First-principles data

Y3Ni7B2 (P6_3/mmc, no. 194), r²SCAN geometry by r2SCAN + SOC + Boltzmann transport with a constant mean free path (remark: the same calculation in r2SCAN missed its lab check) => apparent carrier density 1/(e·abs(⟨R_H⟩)) at 295 K 1.21 ×10²² cm⁻³, Hall-effect mobility at 295 K per nm of carrier mean free path 2.59 cm²/Vs
Zr5Sn4 (P63/mcm), r2SCAN structure by HSE06 + Boltzmann transport with a constant mean free path (remark: the same calculation in r2SCAN missed its lab check; so anisotropic that a polycrystal's value can lie far from the mean) => apparent carrier density 1/(e·abs(⟨R_H⟩)) at 295 K 2.91 ×10²² cm⁻³, Hall-effect mobility at 295 K per nm of carrier mean free path 0.929 cm²/Vs
Ir2Al9 (P21/c), r2SCAN structure, axes a < b < c by PBEsol + Boltzmann transport with a constant mean free path (remark: the same calculation in r2SCAN missed its lab check) => apparent carrier density 1/(e·abs(⟨R_H⟩)) at 295 K 1.97 ×10²² cm⁻³, Hall-effect mobility at 295 K per nm of carrier mean free path 1.09 cm²/Vs
LaRh2B2C (I4/mmm), r2SCAN structure by LAK + Boltzmann transport with a constant mean free path (remark: the same calculation in r2SCAN missed its lab check) => apparent carrier density 1/(e·abs(⟨R_H⟩)) at 295 K 3.30 ×10²² cm⁻³, Hall-effect mobility at 295 K per nm of carrier mean free path 1.27 cm²/Vs
Sc4Ir7Ge6 (Im-3m, no. 229), r²SCAN geometry by HSE06 + Boltzmann transport with a constant mean free path (remark: the same calculation in r2SCAN missed its lab check) => apparent carrier density 1/(e·abs(⟨R_H⟩)) at 295 K 5.50 ×10²² cm⁻³, Hall-effect mobility at 295 K per nm of carrier mean free path 0.438 cm²/Vs
LiPtGa2 (Fm-3m, no. 225), r²SCAN geometry by PBEsol + Boltzmann transport with a constant mean free path (remark: the same calculation in r2SCAN missed its lab check) => apparent carrier density 1/(e·abs(⟨R_H⟩)) at 295 K 3.37 ×10²² cm⁻³, Hall-effect mobility at 295 K per nm of carrier mean free path 1.67 cm²/Vs
fluorite-type cobalt disilicide (Fm-3m, no. 225), r²SCAN geometry by r2SCAN + Boltzmann transport with a constant mean free path (remark: this method missed its lab check) => apparent carrier density 1/(e·abs(⟨R_H⟩)) at 295 K 2.80 ×10²² cm⁻³, Hall-effect mobility at 295 K per nm of carrier mean free path 2.39 cm²/Vs
orthorhombic TiNiSi, crystal structure from r2SCAN, cell edges b, a, c in order of increasing length by LAK + Boltzmann transport with a constant mean free path (remark: the same calculation in r2SCAN missed its lab check) => apparent carrier density 1/(e·abs(⟨R_H⟩)) at 295 K 0.349 ×10²² cm⁻³, Hall-effect mobility at 295 K per nm of carrier mean free path 1.59 cm²/Vs
trinickel boride (Pnma, no. 62), r2SCAN cell and atomic positions, with b > a > c by HSE06 + Boltzmann transport with a constant mean free path (remark: the same calculation in r2SCAN missed its lab check) => apparent carrier density 1/(e·abs(⟨R_H⟩)) at 295 K 7.10 ×10²² cm⁻³, Hall-effect mobility at 295 K per nm of carrier mean free path 0.837 cm²/Vs
SrPd2As2 (I4/mmm), r2SCAN structure by LAK + Boltzmann transport with a constant mean free path (remark: the same calculation in r2SCAN missed its lab check) => apparent carrier density 1/(e·abs(⟨R_H⟩)) at 295 K 20.4 ×10²² cm⁻³, Hall-effect mobility at 295 K per nm of carrier mean free path 0.206 cm²/Vs
LaIr2Ge2 (P4/nmm, no. 129), r²SCAN geometry by PBEsol + Boltzmann transport with a constant mean free path (remark: the same calculation in r2SCAN missed its lab check; so anisotropic that a polycrystal's value can lie far from the mean) => apparent carrier density 1/(e·abs(⟨R_H⟩)) at 295 K 1.95 ×10²² cm⁻³, Hall-effect mobility at 295 K per nm of carrier mean free path 2.02 cm²/Vs
NaAuSn (Pnma, no. 62), crystal structure from r2SCAN, cell edges b, a, c in order of increasing length by r2SCAN + Boltzmann transport with a constant mean free path (remark: this method missed its lab check; the bands' parts of the mean Hall coefficient nearly cancel, so unequal scattering could change even its sign) => apparent carrier density 1/(e·abs(⟨R_H⟩)) at 295 K 2.71 ×10²² cm⁻³, Hall-effect mobility at 295 K per nm of carrier mean free path 0.918 cm²/Vs
SrAu3Ge (P4/nmm, no. 129), r²SCAN geometry by r2SCAN + SOC + Boltzmann transport with a constant mean free path (remark: the same calculation in r2SCAN missed its lab check) => apparent carrier density 1/(e·abs(⟨R_H⟩)) at 295 K 3.96 ×10²² cm⁻³, Hall-effect mobility at 295 K per nm of carrier mean free path 1.00 cm²/Vs
Hf5Ir3 (P63/mcm), r2SCAN structure by LAK + Boltzmann transport with a constant mean free path (remark: the same calculation in r2SCAN missed its lab check; so anisotropic that a polycrystal's value can lie far from the mean) => apparent carrier density 1/(e·abs(⟨R_H⟩)) at 295 K 0.777 ×10²² cm⁻³, Hall-effect mobility at 295 K per nm of carrier mean free path 3.80 cm²/Vs
LuGe2 (Cmcm, no. 63), r2SCAN cell and atomic positions, with b > a > c by r2SCAN + SOC + Boltzmann transport with a constant mean free path (remark: the same calculation in r2SCAN missed its lab check; so anisotropic that a polycrystal's value can lie far from the mean) => apparent carrier density 1/(e·abs(⟨R_H⟩)) at 295 K 2.11 ×10²² cm⁻³, Hall-effect mobility at 295 K per nm of carrier mean free path 2.26 cm²/Vs
Zr5AlSn3 (P6_3/mcm, no. 193), r²SCAN geometry by r2SCAN + SOC + Boltzmann transport with a constant mean free path (remark: the same calculation in r2SCAN missed its lab check; so anisotropic that a polycrystal's value can lie far from the mean) => apparent carrier density 1/(e·abs(⟨R_H⟩)) at 295 K 4.10 ×10²² cm⁻³, Hall-effect mobility at 295 K per nm of carrier mean free path 0.671 cm²/Vs
SrAu2Si2 (I4/mmm), r2SCAN structure by r2SCAN + Boltzmann transport with a constant mean free path (remark: this method missed its lab check; the bands' parts of the mean Hall coefficient nearly cancel, so unequal scattering could change even its sign) => apparent carrier density 1/(e·abs(⟨R_H⟩)) at 295 K 38.6 ×10²² cm⁻³, Hall-effect mobility at 295 K per nm of carrier mean free path 0.114 cm²/Vs
Li13Sn5 (P-3m1, no. 164), r²SCAN geometry by HSE06 + Boltzmann transport with a constant mean free path (remark: the same calculation in r2SCAN missed its lab check; so anisotropic that a polycrystal's value can lie far from the mean) => apparent carrier density 1/(e·abs(⟨R_H⟩)) at 295 K 1.49 ×10²² cm⁻³, Hall-effect mobility at 295 K per nm of carrier mean free path 1.63 cm²/Vs
Hf3Ge2 (P4/mbm, no. 127), r²SCAN geometry by LAK + Boltzmann transport with a constant mean free path (remark: the same calculation in r2SCAN missed its lab check) => apparent carrier density 1/(e·abs(⟨R_H⟩)) at 295 K 4.16 ×10²² cm⁻³, Hall-effect mobility at 295 K per nm of carrier mean free path 0.916 cm²/Vs
PdPb2 (I4/mcm, no. 140), r²SCAN geometry by LAK + Boltzmann transport with a constant mean free path (remark: the same calculation in r2SCAN missed its lab check) => apparent carrier density 1/(e·abs(⟨R_H⟩)) at 295 K 4.12 ×10²² cm⁻³, Hall-effect mobility at 295 K per nm of carrier mean free path 1.23 cm²/Vs
L12 Al3Sc (Pm-3m), r2SCAN structure by PBEsol + Boltzmann transport with a constant mean free path (remark: the same calculation in r2SCAN missed its lab check) => apparent carrier density 1/(e·abs(⟨R_H⟩)) at 295 K 19.7 ×10²² cm⁻³, Hall-effect mobility at 295 K per nm of carrier mean free path 0.242 cm²/Vs
NbRuP (Pnma), r2SCAN structure, axes b < a < c by HSE06 + Boltzmann transport with a constant mean free path (remark: the same calculation in r2SCAN missed its lab check; so anisotropic that a polycrystal's value can lie far from the mean) => apparent carrier density 1/(e·abs(⟨R_H⟩)) at 295 K 2.97 ×10²² cm⁻³, Hall-effect mobility at 295 K per nm of carrier mean free path 0.468 cm²/Vs
Cr3Si-type V3As, r²SCAN geometry by r2SCAN + SOC + Boltzmann transport with a constant mean free path (remark: the same calculation in r2SCAN missed its lab check) => apparent carrier density 1/(e·abs(⟨R_H⟩)) at 295 K 0.823 ×10²² cm⁻³, Hall-effect mobility at 295 K per nm of carrier mean free path 3.09 cm²/Vs
ZrPtGa (P-62c, no. 190), r²SCAN geometry by HSE06 + Boltzmann transport with a constant mean free path (remark: the same calculation in r2SCAN missed its lab check; so anisotropic that a polycrystal's value can lie far from the mean) => apparent carrier density 1/(e·abs(⟨R_H⟩)) at 295 K 0.499 ×10²² cm⁻³, Hall-effect mobility at 295 K per nm of carrier mean free path 2.81 cm²/Vs
Au2Ga (Cmc2_1, no. 36), r²SCAN meta-GGA geometry, axes labelled b, c, a from longest to shortest by HSE06 + Boltzmann transport with a constant mean free path (remark: the same calculation in r2SCAN missed its lab check) => apparent carrier density 1/(e·abs(⟨R_H⟩)) at 295 K 2.01 ×10²² cm⁻³, Hall-effect mobility at 295 K per nm of carrier mean free path 1.21 cm²/Vs
mitrofanovite Pt3Te4 (R-3m), r2SCAN structure by LAK + Boltzmann transport with a constant mean free path (remark: the same calculation in r2SCAN missed its lab check; without dispersion, so weakly bound layers or chains may lie too far apart; so anisotropic that a polycrystal's value can lie far from the mean) => apparent carrier density 1/(e·abs(⟨R_H⟩)) at 295 K 1.33 ×10²² cm⁻³, Hall-effect mobility at 295 K per nm of carrier mean free path 2.10 cm²/Vs
YNi2B2 (C2/c, no. 15), crystal structure from r²SCAN, cell edges b, c, a in order of increasing length by PBEsol + Boltzmann transport with a constant mean free path (remark: the same calculation in r2SCAN missed its lab check; so anisotropic that a polycrystal's value can lie far from the mean) => apparent carrier density 1/(e·abs(⟨R_H⟩)) at 295 K 12.4 ×10²² cm⁻³, Hall-effect mobility at 295 K per nm of carrier mean free path 0.323 cm²/Vs
tetragonal LaPt2Ge2, r²SCAN geometry by r2SCAN + Boltzmann transport with a constant mean free path (remark: this method missed its lab check; the bands' parts of the mean Hall coefficient nearly cancel, so unequal scattering could change even its sign; so anisotropic that a polycrystal's value can lie far from the mean) => apparent carrier density 1/(e·abs(⟨R_H⟩)) at 295 K 11.0 ×10²² cm⁻³, Hall-effect mobility at 295 K per nm of carrier mean free path 0.412 cm²/Vs
HfOs (Pm-3m), r2SCAN structure by LAK + Boltzmann transport with a constant mean free path (remark: the same calculation in r2SCAN missed its lab check) => apparent carrier density 1/(e·abs(⟨R_H⟩)) at 295 K 0.763 ×10²² cm⁻³, Hall-effect mobility at 295 K per nm of carrier mean free path 2.27 cm²/Vs
ScNi2Ga (Fm-3m, no. 225), r²SCAN geometry by LAK + Boltzmann transport with a constant mean free path (remark: the same calculation in r2SCAN missed its lab check) => apparent carrier density 1/(e·abs(⟨R_H⟩)) at 295 K 5.12 ×10²² cm⁻³, Hall-effect mobility at 295 K per nm of carrier mean free path 1.39 cm²/Vs
HfVSi (P4/nmm), r2SCAN structure by PBEsol + Boltzmann transport with a constant mean free path (remark: the same calculation in r2SCAN missed its lab check; so anisotropic that a polycrystal's value can lie far from the mean) => apparent carrier density 1/(e·abs(⟨R_H⟩)) at 295 K 3.93 ×10²² cm⁻³, Hall-effect mobility at 295 K per nm of carrier mean free path 0.970 cm²/Vs
cubic strontium disilicide, r²SCAN geometry by r2SCAN + SOC + Boltzmann transport with a constant mean free path (remark: the same calculation in r2SCAN missed its lab check; its Fermi surface is small, so slight doping could change this greatly; it has a gap, or nearly one, in some functional, so may be no metal) => apparent carrier density 1/(e·abs(⟨R_H⟩)) at 295 K 0.0265 ×10²² cm⁻³, Hall-effect mobility at 295 K per nm of carrier mean free path 8.54 cm²/Vs